Calculated properties

Formula	Symmetry	Theory	Remark	Result	experiment
Mg3SeTe3Zn	Pmm2	AM05	-	atomic volume 30.5 Å³/atom	-
AsNb2P	R3m	r²SCAN	-	enthalpy of formation -0.74 eV atom⁻¹	-
AgCdCuSc	F-43m	r²SCAN	-	enthalpy of formation -0.20 eV atom⁻¹	-
CdLiO2Rb	P3m1	r²SCAN	-	atomic volume 15.5 Å³/atom	-
Br2HLa	R3m	rVV10	-	enthalpy of formation -1.84 eV atom⁻¹	-
NbTaTi	I4mm	PBEsol	doubtful	intrinsic resistivity at 300 K 76.3 uOhm cm	-
BGaN2	P-4m2	PET-OMAD-S (machine-learned potential)	-	θD from elastic constants 910.2 K	-
BVO4	I41/amd	r²SCAN	doubtful	lattice thermal conductivity in the c direction at 300 K 44.69 W m-1 K-1	-
Co9Ni2Ir	P-62m	vdW-DF-C09	-	mean density of states in a window of roughly ±0.4 eV centred on EF 1.139 states/eV per atom; spin polarization near the Fermi level -30.98 %; largest local magnetic moment (spin contribution) 1.634 μ_B	-
N2SeSnV4	P-6m2	LDA+U	-	magnetic moment 0.31 Bohr magnetons per atom	-
AlMgSi2Y	P3m1	PET-OMat-S (machine-learned potential)	-	bulk modulus 64 GPa	-
Cr2S3	R-3c	r²SCAN	-	largest local magnetic moment (spin contribution) 2.924 μ_B	Cr2S3 (hexagonal): ordered moment = 2.1 μB (for Cr, neutron diffraction)